Calculated properties

| compound | space group | system | method | remark | cutoff phonon mean free path for 50% accumulation of κ_lat [nm] |
|---|---|---|---|---|---|
| rhombohedral zinc indium gallium oxide ZnInGaO4 | R3m, rhombohedral | Fe_Zn, ordered model, charge +1, 5 unpaired electrons, no free-carrier scattering, 1e20 defects/cm³, 300 K, relaxation-time approximation | r²SCAN + T-matrix and Boltzmann transport | this method missed its lab check on dopants that give free carriers; the defect's scattering is probably a little low; leaves out scattering by the defect's spin or reorientation; the real, disordered material conducts heat much less well | 170 |